Simulation summary

rev-vdW-DF2 predicts that the H adatom on Al/Rh-terminated RhAl(110) at an initial F coverage of 13.8 nm⁻² (periodic surface cell of 1.01 square nanometres) (remark: the surface itself rearranges; an adsorbed state may be short-lived; the layer has a lower arrangement that the search missed; may include a further rebuilding of the surface; the layer is metastable) has a closest H(ads)–Rh(surf) contact of 1.72 Å and a closest H(ads)–Al(surf) contact of 1.87 Å.